DFT results

At the r²SCAN level, hexagonal UCo4B (P6/mmm, No. 191) shows an elastic constant (C11) of 279 GPa, an elastic constant (C12) of 109 GPa, an elastic constant (C13) of 131 GPa, an elastic constant (C33) of 334 GPa and an elastic constant (C44) of 76.0 GPa.
At the r2SCAN+rVV10 level, P2S7 (P21/c) shows an elastic constant (C44) of 2.9 GPa, an elastic constant (C55) of 7.9 GPa, an elastic constant (C66) of 4.9 GPa, an elastic constant (C15) of -2.9 GPa, an elastic constant (C25) of 0.8 GPa and an elastic constant (C35) of 3.6 GPa.
According to r2SCAN+rVV10, Ag2HgGeTe2Se2 (C2) has an elastic constant (C44) of 15.2 GPa, an elastic constant (C55) of 11.2 GPa, an elastic constant (C66) of 19.0 GPa, an elastic constant (C15) of -5.0 GPa, an elastic constant (C25) of 0.8 GPa and an elastic constant (C35) of 6.8 GPa.
According to r²SCAN, Mg3RhZn (Pmmn) has an elastic constant (C44) of 1.6 GPa, an elastic constant (C55) of 30.5 GPa and an elastic constant (C66) of 29.6 GPa.
At the r2SCAN+rVV10 level, tetragonal La7GeBi2N2 (I4/mmm, No. 139) shows an elastic constant (C11) of 124 GPa, an elastic constant (C12) of 30.9 GPa, an elastic constant (C13) of 37.1 GPa, an elastic constant (C33) of 127 GPa, an elastic constant (C44) of 24.3 GPa and an elastic constant (C66) of 35.4 GPa.
At the r²SCAN level, cubic Zr4Rh7Ga6 (Im-3m, No. 229) shows an elastic constant (C11) of 252 GPa, an elastic constant (C12) of 135 GPa and an elastic constant (C44) of 86.0 GPa.
At the r²SCAN level, triclinic Cs6U5O12(AsO4)4 (P-1, No. 2) shows an elastic constant (C44) of 33.0 GPa, an elastic constant (C55) of 16.4 GPa, an elastic constant (C66) of 9.3 GPa, an elastic constant (C14) of 0.9 GPa, an elastic constant (C15) of -4.8 GPa and an elastic constant (C16) of 2.5 GPa.
At the r²SCAN level, monoclinic La2Pd2Al (C2/c, No. 15) shows an elastic constant (C11) of 110 GPa, an elastic constant (C12) of 64.8 GPa, an elastic constant (C13) of 59.1 GPa, an elastic constant (C22) of 110 GPa, an elastic constant (C23) of 67.2 GPa and an elastic constant (C33) of 114 GPa.
According to r²SCAN, rhombohedral ScHf2NbCo8 (R3m, No. 160) has an elastic constant (C11) of 292 GPa, an elastic constant (C12) of 125 GPa, an elastic constant (C13) of 112 GPa, an elastic constant (C33) of 314 GPa, an elastic constant (C44) of 73.9 GPa and an elastic constant (C14) of -19.2 GPa.
At the r²SCAN level, monoclinic PtAg5 (Cm, No. 8) shows an elastic constant (C11) of 177 GPa, an elastic constant (C12) of 93.7 GPa, an elastic constant (C13) of 97.4 GPa, an elastic constant (C22) of 174 GPa, an elastic constant (C23) of 107 GPa and an elastic constant (C33) of 164 GPa.
According to r²SCAN, rhombohedral LaY2Ni9 (R-3m, No. 166) has an elastic constant (C11) of 210 GPa, an elastic constant (C12) of 107 GPa, an elastic constant (C13) of 90.8 GPa, an elastic constant (C33) of 232 GPa, an elastic constant (C44) of 52.9 GPa and an elastic constant (C14) of 8.9 GPa.
At the r²SCAN level, orthorhombic CaZnIn2 (Cmcm, No. 63) shows an elastic constant (C11) of 86.5 GPa, an elastic constant (C12) of 29.9 GPa, an elastic constant (C13) of 43.0 GPa, an elastic constant (C22) of 80.3 GPa, an elastic constant (C23) of 18.4 GPa and an elastic constant (C33) of 92.4 GPa.
At the r2SCAN+rVV10 level, FeTe (Cmme) shows an elastic constant (C11) of 72.5 GPa, an elastic constant (C12) of 10.0 GPa, an elastic constant (C13) of 11.9 GPa, an elastic constant (C22) of 57.8 GPa, an elastic constant (C23) of 11.6 GPa and an elastic constant (C33) of 29.9 GPa.
At the r²SCAN level, orthorhombic Hf2TiPd3 (Cmmm, No. 65) shows an elastic constant (C11) of 208 GPa, an elastic constant (C12) of 104 GPa, an elastic constant (C13) of 136 GPa, an elastic constant (C22) of 175 GPa, an elastic constant (C23) of 145 GPa and an elastic constant (C33) of 193 GPa.
At the r²SCAN level, orthorhombic Ni3RhSi2 (Pmc2_1, No. 26) shows an elastic constant (C11) of 336 GPa, an elastic constant (C12) of 171 GPa, an elastic constant (C13) of 193 GPa, an elastic constant (C22) of 363 GPa, an elastic constant (C23) of 179 GPa and an elastic constant (C33) of 260 GPa.
At the r²SCAN level, monoclinic K2Dy4Cu4Se9 (C2/m, No. 12) shows an elastic constant (C11) of 80.1 GPa, an elastic constant (C12) of 35.8 GPa, an elastic constant (C13) of 29.9 GPa, an elastic constant (C22) of 112 GPa, an elastic constant (C23) of 20.7 GPa and an elastic constant (C33) of 95.9 GPa.
According to r2SCAN+U, triclinic Cu3V2F12·12H2O (P-1, No. 2) has an elastic constant (C24) of -1.8 GPa, an elastic constant (C25) of -1.2 GPa, an elastic constant (C26) of -4.1 GPa, an elastic constant (C34) of 4.7 GPa, an elastic constant (C35) of 7.4 GPa and an elastic constant (C36) of -5.3 GPa.
According to r2SCAN+rVV10, orthorhombic Ba2InAlSe5 (Cmc2_1, No. 36) has an elastic constant (C44) of 16.7 GPa, an elastic constant (C55) of 29.5 GPa and an elastic constant (C66) of 25.7 GPa.
At the r2SCAN+rVV10 level, C6H16BrN (P21) shows an elastic constant (C44) of 3.6 GPa, an elastic constant (C55) of 4.6 GPa, an elastic constant (C66) of 4.4 GPa, an elastic constant (C15) of 0.9 GPa, an elastic constant (C25) of -0.1 GPa and an elastic constant (C35) of -0.2 GPa.
According to r2SCAN+U+rVV10, monoclinic V2WBr12 (C2/m, No. 12) has an elastic constant (C46) of 1.1 GPa.
At the r²SCAN level, orthorhombic NbAsO4 (Pna2_1, No. 33) shows an elastic constant (C44) of 41.2 GPa, an elastic constant (C55) of 42.7 GPa and an elastic constant (C66) of 23.9 GPa.
At the r2SCAN+rVV10 level, monoclinic Pb2GeS4 (P2_1/c, No. 14) shows an elastic constant (C44) of 24.7 GPa, an elastic constant (C55) of 14.4 GPa, an elastic constant (C66) of 9.6 GPa, an elastic constant (C15) of -7.5 GPa, an elastic constant (C25) of 2.4 GPa and an elastic constant (C35) of -2.5 GPa.
According to r²SCAN, orthorhombic ScCoAl4 (Pmma, No. 51) has an elastic constant (C11) of 172 GPa, an elastic constant (C12) of 79.0 GPa, an elastic constant (C13) of 63.5 GPa, an elastic constant (C22) of 204 GPa, an elastic constant (C23) of 61.9 GPa and an elastic constant (C33) of 210 GPa.
According to r2SCAN+U, MnSnF4 (C2/c) has an elastic constant (C11) of 126 GPa, an elastic constant (C12) of 48.5 GPa, an elastic constant (C13) of 60.1 GPa, an elastic constant (C22) of 85.6 GPa, an elastic constant (C23) of 44.7 GPa and an elastic constant (C33) of 94.4 GPa.
At the r²SCAN level, tetragonal manganese borohydride (I4_1/acd, No. 142) shows an elastic constant (C11) of 47.8 GPa, an elastic constant (C12) of 12.0 GPa, an elastic constant (C13) of 29.6 GPa, an elastic constant (C33) of 55.9 GPa, an elastic constant (C44) of 16.9 GPa and an elastic constant (C66) of 7.9 GPa.
At the r²SCAN level, orthorhombic gadolinium titanate (Cmc2_1, No. 36) shows an elastic constant (C11) of 291 GPa, an elastic constant (C12) of 119 GPa, an elastic constant (C13) of 171 GPa, an elastic constant (C22) of 227 GPa, an elastic constant (C23) of 86.0 GPa and an elastic constant (C33) of 184 GPa.
At the r²SCAN level, KY2CuS4 (Cmcm) shows an elastic constant (C11) of 126 GPa, an elastic constant (C12) of 34.2 GPa, an elastic constant (C13) of 26.3 GPa, an elastic constant (C22) of 86.6 GPa, an elastic constant (C23) of 39.8 GPa and an elastic constant (C33) of 109 GPa.
According to r²SCAN, trigonal SrLaAg2Ge2 (P-3m1, No. 164) has an elastic constant (C11) of 118 GPa, an elastic constant (C12) of 51.8 GPa, an elastic constant (C13) of 44.2 GPa, an elastic constant (C33) of 62.5 GPa, an elastic constant (C44) of 31.8 GPa and an elastic constant (C14) of -3.3 GPa.
According to r²SCAN, monoclinic Ca3Ag2Ga4 (C2/m, No. 12) has an elastic constant (C46) of -4.9 GPa.
At the r²SCAN level, tetragonal Ca2Rh3CuGe4 (P-4m2, No. 115) shows an elastic constant (C11) of 148 GPa, an elastic constant (C12) of 81.0 GPa, an elastic constant (C13) of 109 GPa, an elastic constant (C33) of 151 GPa, an elastic constant (C44) of 34.7 GPa and an elastic constant (C66) of 14.0 GPa.
At the r²SCAN level, triclinic Ta3S5 (P1, No. 1) shows an elastic constant (C45) of -2.7 GPa, an elastic constant (C46) of 10.2 GPa and an elastic constant (C56) of 0.5 GPa.
According to r2SCAN+U, triclinic SrVMoO6 (P1, No. 1) has an elastic constant (C44) of 38.6 GPa, an elastic constant (C55) of 39.0 GPa, an elastic constant (C66) of 60.5 GPa, an elastic constant (C14) of -2.3 GPa, an elastic constant (C15) of -20.9 GPa and an elastic constant (C16) of 0.7 GPa.